DFT results

We ran BEEF-vdW on the (110) surface of Ti2Ga3 [P4/m] (17.6 Å film) (remark: doubtful: it includes the strain energy of another functional's geometry) and found that its γ_surf is 1.9 J m-2.
When the (0001) face of intermetallic YPt2Pd3 [R-3m] (t_film = 14.0 Å) is calculated with vdW-DF3-opt1 (remark: doubtful: it includes the strain energy of another functional's geometry), the γ_surf is 1.7 J m-2.
When the (100) surface of VBiO3 [Pnma] (8.4 Å film) is calculated with r²SCAN, the γ_surf is 1.0 J m-2.
When the (11-20) face of Mg2Pb2SnS5 (magnesium lead tin sulfide) [R3m] (t_film = 5.9 Å) is calculated with HSE06, the γ_surf is 0.5 J m-2.
When the (010) face of LiC2HO2 [P-1] (t_film = 9.4 Å) is calculated with PBEsol, the γ_surf is 0.3 J m-2.
We ran LDA on the (110) face of intermetallic TiNi2Cu [P4/mmm] (t_film = 10.7 Å) (remark: doubtful: it includes the strain energy of another functional's geometry) and found that its γ_surf is 2.0 J m-2.
We ran HSE12s on the (110) face of Ra2TlTaO6 (radium thallium tantalum oxide) [Fm-3m] (t_film = 6.0 Å) (remark: doubtful: it includes the strain energy of another functional's geometry) and found that its γ_surf is 1.1 J m-2.
When the (10-10) face of intermetallic Ca3ZnAl3Sn2 [P-62m] (t_film = 18.8 Å) is calculated with r²SCAN, the γ_surf is 0.8 J m-2.
We ran HSEsol on the (11-20) face of intermetallic SrRhZnIn [R3m] (t_film = 4.4 Å) (remark: doubtful: it includes the strain energy of another functional's geometry) and found that its γ_surf is 0.8 J m-2.
We ran PBEsol on the (001) face of intermetallic MnFe3Ni2 [C2/m] (t_film = 10.4 Å) (remark: doubtful) and found that its γ_surf is 3.0 J m-2.
We ran r²SCAN on the (10-10) face of intermetallic CaPtAl [P-62m] (t_film = 5.9 Å) and found that its γ_surf is 1.0 J m-2.
When the (010) surface of Ti2TaRu3 [Cmmm] (6.5 Å film) is calculated with WC (remark: doubtful: it includes the strain energy of another functional's geometry), the γ_surf is 2.6 J m-2.
When the (001) face of intermetallic YNi4Sn6 [I-42m] (t_film = 9.3 Å) is calculated with HSE06 (remark: doubtful: it includes the strain energy of another functional's geometry), the γ_surf is 0.7 J m-2.
We ran WC on the (110) face of intermetallic Ta2MoPd [P4/mmm] (t_film = 11.4 Å) (remark: doubtful: it includes the strain energy of another functional's geometry) and found that its γ_surf is 2.4 J m-2.
When the (100) surface of Al6P5Sb [C2] (17.7 Å film) is calculated with PBEsol+D3(BJ) (remark: doubtful: it includes the strain energy of another functional's geometry), the γ_surf is 1.2 J m-2.
When the (001) surface of MnAl2Ge [Cmcm] (3.9 Å film) is calculated with HSE12 (remark: doubtful: it includes the strain energy of another functional's geometry), the γ_surf is 1.4 J m-2.
When the (110) face of intermetallic TiW8 [I4/mmm] (t_film = 20.1 Å) is calculated with EAM (force field), the γ_surf is 2.7 J m-2.
When the (010) face of HgZn2SSe2 [Cm] (t_film = 4.0 Å) is calculated with PET-MAD-S 1.6 (machine-learned potential), the γ_surf is 0.3 J m-2.
When the (10-10) face of Y3CBi [P63/mmc] (t_film = 11.7 Å) is calculated with r²SCAN, the γ_surf is 0.5 J m-2.
We ran r²SCAN on the (101) surface of Sc5Si3 [I4/mcm] (11.9 Å film) and found that its γ_surf is 1.4 J m-2.
We ran r²SCAN on the (100) face of intermetallic Y2Ni2Sn [P4/mbm] (t_film = 10.9 Å) and found that its γ_surf is 1.4 J m-2.
We ran TM on the (110) face of intermetallic TaCu2Al [P4/mmm] (t_film = 6.1 Å) (remark: doubtful: it includes the strain energy of another functional's geometry) and found that its γ_surf is 2.3 J m-2.
We ran r²SCAN on the (110) face of intermetallic Y5CuGa4 [P4/mmm] (t_film = 9.8 Å) and found that its γ_surf is 1.1 J m-2.
When the (010) face of Hf3WC4 (hafnium tungsten carbide) [C2/m] (t_film = 6.4 Å) is calculated with HSE06 (remark: doubtful: it includes the strain energy of another functional's geometry), the γ_surf is 3.4 J m-2.